Calculated properties

* Ir(111) with a quarter monolayer of O adsorbed at fcc hollows in a (2×2) pattern, adsorbed product of the step Pt(MeCp)Me3 → C9H15Pt* + H* (Pt(MeCp)Me3 dissociates at a C-H bond of the ring's methyl), 0.98 nm⁻² coverage: r2SCAN on r2SCAN+rVV10 geometries (remark: the product may have lower forms) work function after adsorption 4.17 eV
* the reaction SiF2CH3* → SiFCH3* + F* on Si-terminated C49-TiSi2(021) (axes a < c < b): RPBE//rev-vdW-DF2 reaction barrier measured from the adsorbed reactant 0.83 eV
* isolated neutral Y–Sn atom pair, lowest electronic state found, unrestricted calculation: scalar-relativistic Hartree-Fock (remark: unlike r2SCAN's) twice the total spin projection (2S_z) at 0.8 Å 3, twice the total spin projection (2S_z) at 2.4 Å 3, twice the total spin projection (2S_z) at 2.6 Å 3
* gaseous CF3CF2CFOCFCF2: ωB97M-V//ωB97X-D3(BJ) (remark: not checked against measurements) adiabatic electron affinity (AEA) 2.46 eV